DFT results

According to r2SCAN on r2SCAN+rVV10 geometries, a free-standing (111) slab of nonpolar orthorhombic (Pbcn) Hf0.5Zr0.5O2 with 5 cation layers (Miller indices referred to a 4.9 × 5.7 × 5.2 Å cell, alternating Hf and Zr planes, 2 O replaced by NH per 48 Å² cell on each surface) (remark: not checked against measurements) has a bulk energy of the parent phase with respect to monoclinic P21/c bulk of 107.4 meV per cation.

According to r2SCAN+rVV10, a c-HfO2 (100) slab in vacuum (Fm-3m, 6 cation layers) (H2O coverage of 2 per 25 Å² on each side) (remark: not checked against measurements) has a bulk energy of the parent phase with respect to monoclinic P21/c bulk of 203.1 meV per cation.

At the r2SCAN on r2SCAN+rVV10 geometries level, a c-ZrO2 (100) slab in vacuum (Fm-3m, 6 cation layers) (H2O coverage of 2 per 26 Å² on each side) (remark: not checked against measurements) shows a bulk energy of the parent phase with respect to monoclinic P21/c bulk of 167.6 meV per cation.